Simulation summary

Rb3LuF6 in C2/c by DFT (r2SCAN) -> enthalpy of formation -3.54 eV atom⁻¹
ThSi2-type barium digermanide by DFT-PBE -> enthalpy of formation -0.52 eV atom⁻¹
AuH3Mg3Pd2 in Pmmm, no. 47 by DFT-PBE -> enthalpy of formation -0.41 eV atom⁻¹
Ag4Pt4Sc in I4/mmm, no. 139 by DFT-PBE -> enthalpy of formation -0.32 eV atom⁻¹
Hg3Li2 in P4/mbm, no. 127 by DFT-PBEsol -> enthalpy of formation -0.33 eV atom⁻¹
B8Ge3MoNb6 in P3m1, no. 156 by DFT (r2SCAN) -> enthalpy of formation -0.64 eV atom⁻¹
Ba2Pt in Pnma, no spin by DFT (r2SCAN) -> enthalpy of formation -0.69 eV atom⁻¹
K2S2O8 (potassium peroxydisulfate) in P-1, no. 2 by hybrid DFT (HSE06) -> enthalpy of formation -1.50 eV atom⁻¹; vs lab value: formation enthalpy -1918 kJ/mol (triclinic, 298 K)
LiRh2Sn in Fm-3m by DFT-PBEsol -> enthalpy of formation -0.55 eV atom⁻¹
La2YbTh in P4/mmm by DFT (r2SCAN) -> enthalpy of formation 0.06 eV atom⁻¹
Br5InPb2 in I4/mcm, no. 140 by HSE06+D3 -> enthalpy of formation -0.92 eV atom⁻¹
Nb5S2Se2 in C2/m, no. 12 by DFT (r2SCAN) -> enthalpy of formation -0.92 eV atom⁻¹